Calculated properties

(100) slab of the tetragonal P42/nmc polymorph of ZrO2 between short-circuited Ir(110) capacitor plates, thickness 8 cation planes, lattice fixed to that of the polar phase, pseudocubic notation, in-plane fourfold axis along the long axis of the polar phase, fcc Ir electrodes matched to the film, abrupt single-domain by TASK on r2SCAN+rVV10 geometries (remark: the same calculation in HSE06 missed its lab check) => electron barrier height averaged over both interfaces 2.23 eV, mean Schottky barrier for holes at the two interfaces 3.10 eV
a shorted capacitor of wurtzite ZnO (0001) between Ni(111) electrodes, 8 cation planes thick, fcc Ni strained to fit the film, abrupt single-domain model by PBEsol with a finer k-mesh on r2SCAN+rVV10 geometries (remark: the same calculation in HSE06 missed its lab check; a band edge is near the Fermi level in r2SCAN+rVV10, so carriers may spill into the film) => electron SBH at the interface on the tail side of the polarization vector -0.60 eV, Φn (P pointing toward the interface) 0.02 eV, hole barrier height for polarization directed away from the interface 1.31 eV, EF − EV at the interface that the polarisation points towards 0.68 eV
metal–ferroelectric–metal stack (P4mm PbZr0.5Ti0.5O3 (001) film, TiC (001) electrodes, short-circuited), 16 cation planes thick, ending in (Zr,Ti)O2 below and PbO above, ordered alloy, rock-salt TiC strained to fit the film, abrupt single-domain model, polarized away from the top interface by HSE06 band edges on the r2SCAN+rVV10 line-up (remark: this method missed its lab check; the electrode is strained by up to 7.7%; carriers spilled into the film in r2SCAN+rVV10, so barriers and fields reflect a pinned band edge, not the interface) => electron SBH at the interface on the tail side of the polarization vector 1.77 eV, Φn (P pointing toward the interface) 0.22 eV, hole barrier height for polarization directed away from the interface 1.79 eV, EF − EV at the interface that the polarisation points towards 3.34 eV
short-circuited Pt/BaTiO3/Pt heterostructure (tetragonal P4mm film, all layers (001)-oriented), 25-cation-plane film with BaO termination, fcc Pt electrodes coherently strained to the film, sharp interfaces, single domain by r2SCAN+rVV10 (remark: the same calculation in HSE06 missed its lab check) => electron SBH at the interface on the tail side of the polarization vector 0.60 eV, Φn (P pointing toward the interface) 1.07 eV, hole barrier height for polarization directed away from the interface 1.64 eV, EF − EV at the interface that the polarisation points towards 1.16 eV
wurtzite-phase Zn0.67Mg0.33O (0001) layer between two grounded N-terminated HfN (111) contacts, 8 cation planes in the film, cation-ordered with zigzag chains of the minority species, lattice mismatch taken up by straining the rock-salt HfN, sharp-interface monodomain model by LDA on r2SCAN+rVV10 geometries (remark: the same calculation in HSE06 missed its lab check; an electrode reconstructed; a band edge is near the Fermi level in r2SCAN+rVV10, so carriers may spill into the film) => electron SBH at the interface on the tail side of the polarization vector 0.47 eV, Φn (P pointing toward the interface) -0.12 eV, hole barrier height for polarization directed away from the interface 1.21 eV, EF − EV at the interface that the polarisation points towards 1.80 eV
wurtzite-phase ZnO (0001) layer between two grounded N-terminated VN (111) contacts, monodomain ferroelectric 8 cation layers thick, rocksalt-structured VN strained to be commensurate with it, sharp interfaces by spin-polarized r2SCAN+rVV10 on geometries relaxed without spin (remark: the same calculation in HSE06 missed its lab check; an electrode reconstructed; a band edge is near the Fermi level in r2SCAN+rVV10, so carriers may spill into the film) => electron SBH at the interface on the tail side of the polarization vector 1.11 eV, Φn (P pointing toward the interface) 0.41 eV, hole barrier height for polarization directed away from the interface 0.08 eV, EF − EV at the interface that the polarisation points towards 0.78 eV
TiN/o-ZrO2/TiN stack in short circuit ((001)-oriented Pca2_1 film, Ti-terminated (111) electrodes), 8 cation planes thick, rock-salt TiN strained to fit the film, abrupt single-domain model, polarization counted from cubic fluorite, with 1/2 O added for each outermost cation at its top interface, polarized toward the top interface by HSE06 band edges on the r2SCAN+rVV10 line-up (remark: this method missed its lab check) => electron SBH at the interface on the tail side of the polarization vector 1.31 eV, Φn (P pointing toward the interface) 0.78 eV, hole barrier height for polarization directed away from the interface 4.24 eV, EF − EV at the interface that the polarisation points towards 4.77 eV
TiN/o-Hf0.5Zr0.5O2/TiN stack in short circuit ((001)-oriented Pca2_1 film, Ti-terminated (111) electrodes), 8 cation planes across the film, ordered alloy, misfit taken up by straining the rock-salt TiN, abrupt single-domain approximation, P measured from cubic fluorite, 1/2 N inserted per terminal cation at the top interface, downward polarization by PBEsol on r2SCAN+rVV10 geometries (remark: the same calculation in HSE06 missed its lab check; the film became distorted at an interface) => Φn (P pointing toward the interface) 0.29 eV
wurtzite Al0.67Sc0.33N(0001) grown on Mo(110) and capped with W(110), under short-circuit conditions, 8 cation planes thick, ordered alloy with zigzag chains of the rarer cation, bcc Mo and bcc W strained to fit the film, abrupt single-domain model, polarized toward the top interface by PBEsol on r2SCAN+rVV10 geometries (remark: the same calculation in HSE06 missed its lab check) => electron SBH at the interface on the tail side of the polarization vector 0.86 eV, Φn (P pointing toward the interface) 1.24 eV, hole barrier height for polarization directed away from the interface 2.01 eV, EF − EV at the interface that the polarisation points towards 1.63 eV
metal–ferroelectric–metal stack (P4mm PbZr0.5Ti0.5O3 (001) film, TiN (001) electrodes, short-circuited), 17 cation planes thick, ending in PbO, ordered alloy, rock-salt TiN strained to fit the film, abrupt single-domain model by PBEsol with a finer k-mesh on r2SCAN+rVV10 geometries (remark: the same calculation in HSE06 missed its lab check; the electrode is strained by up to 5.5%; sensitive to spin; a band edge is near the Fermi level in r2SCAN+rVV10, so carriers may spill into the film; electrons in the film probably pin an interface's barrier) => electron SBH at the interface on the tail side of the polarization vector 0.07 eV, Φn (P pointing toward the interface) 0.47 eV, hole barrier height for polarization directed away from the interface 2.32 eV, EF − EV at the interface that the polarisation points towards 1.91 eV
short-circuited capacitor of tetragonal P42/nmc Hf0.5Zr0.5O2(100) with Ta-terminated TaN(111) electrodes, 8 cation planes thick, ordered alloy, clamped to the polar phase's lattice, pseudocubic indices, fourfold axis in the plane along the polar phase's long axis, rock-salt TaN strained to fit the film, abrupt single-domain model by TASK on r2SCAN+rVV10 geometries (remark: the same calculation in HSE06 missed its lab check; some inner layers became distorted; an electrode reconstructed; rough, as the potential in the film isn't linear) => electron barrier height averaged over both interfaces 0.60 eV, mean Schottky barrier for holes at the two interfaces 4.82 eV
RuO2/o-Hf0.5Zr0.5O2/RuO2 stack in short circuit ((001)-oriented Pca2_1 film, O-terminated (100) electrodes), 8 cation planes thick, ordered alloy, rutile RuO2 strained to fit the film, abrupt single-domain model, polarization counted from cubic fluorite, with 1/2 O removed for each outermost cation at its top interface, polarized away from the top interface by HSE06 band edges on the r2SCAN+rVV10 line-up (remark: this method missed its lab check; sensitive to spin) => electron SBH at the interface on the tail side of the polarization vector 2.60 eV, Φn (P pointing toward the interface) 2.22 eV, hole barrier height for polarization directed away from the interface 3.16 eV, EF − EV at the interface that the polarisation points towards 3.53 eV